DFT results

| crystal | symmetry | case | method | remark | result |
|---|---|---|---|---|---|
| FeCoPd2 intermetallic | #47 | (110) surface, 8.7 Å thick film | PBE | - | ⟨dNN⟩ 2.542 Å; slab thickness d between the centres of the outermost atoms 6.636 Å; minimum nearest-neighbour distance 2.420 Å |
| Fe2CoNi | P4/mmm | (110) surface, 8.1 Å film | PBEsol | - | ⟨dNN⟩ 2.375 Å; slab thickness d between the centres of the outermost atoms 6.279 Å; minimum nearest-neighbour distance 2.351 Å |
| Sc2AlN3 | - | (001) film, about 13 Å thick, with Ga for the outermost Sc | PBE | - | ⟨dNN⟩ 2.027 Å; out-of-plane distance between the outermost atoms 10.50 Å; distance from a substituent to the closest unsubstituted atom of the slab 1.984 Å |
| (11-20)-oriented In2CS surface | #156 | 3.8 Å thick film | PBEsol | - | ⟨dNN⟩ 2.194 Å; slab thickness d between the centres of the outermost atoms 2.180 Å; minimum nearest-neighbour distance 2.101 Å |
| (010)-oriented ordered Sc0.5Al0.5N surface | #8 | 15.2 Å thick film | r2SCAN | - | ⟨dNN⟩ 1.913 Å; slab thickness d between the centres of the outermost atoms 13.71 Å; minimum nearest-neighbour distance 1.802 Å |
| (110)-oriented CsCl-type HfCo surface | - | 8.8 Å thick film | PBEsol | not the ground state | ⟨dNN⟩ 2.577 Å; slab thickness d between the centres of the outermost atoms 6.644 Å; minimum nearest-neighbour distance 2.502 Å |
| WMn intermetallic | #35 | (010) surface, 6.4 Å thick film | PBEsol | - | ⟨dNN⟩ 2.502 Å; slab thickness d between the centres of the outermost atoms 4.310 Å; minimum nearest-neighbour distance 2.424 Å |
| Fe2RuPb intermetallic | #225 | (110) surface, 4.3 Å thick film | PBEsol | - | ⟨dNN⟩ 2.528 Å; slab thickness d between the centres of the outermost atoms 3.385 Å; minimum nearest-neighbour distance 2.411 Å |
| (001)-oriented MnP-type platinum silicide surface | - | 5.9 Å thick film | PBEsol | - | ⟨dNN⟩ 2.441 Å; slab thickness d between the centres of the outermost atoms 4.872 Å; minimum nearest-neighbour distance 2.430 Å |
| ordered BiSbSe0.5S0.5Te2 | #8 | 2D slab, 2 layers thick | PBE+D3(BJ) | - | ⟨dNN⟩ 2.935 Å; out-of-plane distance between the outermost atoms 17.22 Å; mean interlayer distance 9.846 Å |
| Ni2GeSi | P21/m | (001) surface, 11.3 Å film | PBEsol | - | ⟨dNN⟩ 2.287 Å; slab thickness d between the centres of the outermost atoms 10.18 Å; minimum nearest-neighbour distance 2.251 Å |
| titanium orthosilicate (TiSiO4) | #65 | (100) surface, 12.5 Å thick film | PBEsol | - | ⟨dNN⟩ 1.785 Å; slab thickness d between the centres of the outermost atoms 12.07 Å; minimum nearest-neighbour distance 1.685 Å |
| (11-20)-oriented ordered Hg0.5Zn0.5Se0.5Te0.5 surface | #160 | 4.2 Å thick film | LDA | - | ⟨dNN⟩ 2.466 Å; slab thickness d between the centres of the outermost atoms 3.018 Å; minimum nearest-neighbour distance 2.343 Å |
| silver bismuth sulfide (AgBiS2) | #166 | (11-20) surface, 6.0 Å thick film | PBEsol | - | ⟨dNN⟩ 2.635 Å; slab thickness d between the centres of the outermost atoms 4.017 Å; minimum nearest-neighbour distance 2.580 Å |
| ScCoSi (scandium cobalt silicide) | #62 | (010) surface, 5.9 Å thick film | LDA | - | ⟨dNN⟩ 2.359 Å; slab thickness d between the centres of the outermost atoms 4.083 Å; minimum nearest-neighbour distance 2.222 Å |
| NbWO4 (niobium tungsten oxide) | #65 | (010) surface, 10.7 Å thick film | PBE | - | ⟨dNN⟩ 1.976 Å; slab thickness d between the centres of the outermost atoms 10.00 Å; minimum nearest-neighbour distance 1.900 Å |
| SnGeSb2Te5 | Cm | (010) surface, 12.2 Å film | PBEsol | - | ⟨dNN⟩ 2.840 Å; slab thickness d between the centres of the outermost atoms 10.00 Å; minimum nearest-neighbour distance 2.726 Å |
| ordered InTe0.5Se0.5 | #31 | 2D slab, 2 layers thick | r2SCAN+D3(BJ) | - | ⟨dNN⟩ 2.700 Å; out-of-plane distance between the outermost atoms 14.48 Å; mean interlayer distance 8.768 Å |
| WMoN2 | P63/mmc | (11-20) surface, 7.0 Å film | LDA | - | ⟨dNN⟩ 2.090 Å; slab thickness d between the centres of the outermost atoms 5.481 Å; minimum nearest-neighbour distance 2.048 Å |
| bismuth antimonide (BiSb) | #160 | (11-20) surface, 4.5 Å thick film | PBE | - | ⟨dNN⟩ 3.010 Å; slab thickness d between the centres of the outermost atoms 2.414 Å; minimum nearest-neighbour distance 3.010 Å |
| YGa2 intermetallic | #191 | (11-20) surface, 10.6 Å thick film | PBE | - | ⟨dNN⟩ 2.730 Å; slab thickness d between the centres of the outermost atoms 9.079 Å; minimum nearest-neighbour distance 2.479 Å |
| lanthanum monoselenide (LaSe) | - | (110) surface slab, ~8 Å thick, outermost La replaced by Lu | PBEsol | - | ⟨dNN⟩ 2.840 Å; out-of-plane distance between the outermost atoms 6.343 Å; distance from a substituent to the closest unsubstituted atom of the slab 2.679 Å |
| FePSe3 | #148 | 2D slab, 3 layers thick | PBE+D3(BJ) | doubtful | ⟨dNN⟩ 2.293 Å; out-of-plane distance between the outermost atoms 14.29 Å; mean interlayer distance 5.669 Å |
| (010)-oriented ordered Sn0.5Ge0.5N surface | #46 | 7.8 Å thick film | PBE | - | ⟨dNN⟩ 1.930 Å; slab thickness d between the centres of the outermost atoms 5.966 Å; minimum nearest-neighbour distance 1.765 Å |
| CdZn4S4Te | R3m | (010) surface, 4.0 Å film | PBE | - | ⟨dNN⟩ 2.326 Å; slab thickness d between the centres of the outermost atoms 2.939 Å; minimum nearest-neighbour distance 2.265 Å |
| TiVSi4 | Amm2 | (010) surface, 5.2 Å film | PBEsol | - | ⟨dNN⟩ 2.465 Å; slab thickness d between the centres of the outermost atoms 3.805 Å; minimum nearest-neighbour distance 2.391 Å |
| (11-20)-oriented YTeF surface | #166 | 4.1 Å thick film | PBEsol | - | ⟨dNN⟩ 2.547 Å; slab thickness d between the centres of the outermost atoms 2.536 Å; minimum nearest-neighbour distance 2.170 Å |
| RbSn3 intermetallic | - | (0001) surface slab, ~8 Å thick, outermost Rb replaced by Ba | PBEsol | - | ⟨dNN⟩ 3.152 Å; out-of-plane distance between the outermost atoms 4.899 Å; distance from a substituent to the closest unsubstituted atom of the slab 3.396 Å |
| epsilon-FeSi | P213 | (001) surface, 11.1 Å film | r2SCAN | doubtful | ⟨dNN⟩ 2.273 Å; slab thickness d between the centres of the outermost atoms 9.579 Å; minimum nearest-neighbour distance 2.255 Å |
| C54 TiSi2 | Fddd | (100) surface, 8.4 Å film | PBE | - | ⟨dNN⟩ 2.486 Å; slab thickness d between the centres of the outermost atoms 7.152 Å; minimum nearest-neighbour distance 2.418 Å |
| iridium monosilicide (IrSi) | #198 | (001) surface, 9.5 Å thick film | r2SCAN | - | ⟨dNN⟩ 2.420 Å; slab thickness d between the centres of the outermost atoms 7.665 Å; minimum nearest-neighbour distance 2.386 Å |
| YPtGa intermetallic | #189 | (10-10) surface, 6.3 Å thick film | r2SCAN | - | ⟨dNN⟩ 2.696 Å; slab thickness d between the centres of the outermost atoms 4.848 Å; minimum nearest-neighbour distance 2.598 Å |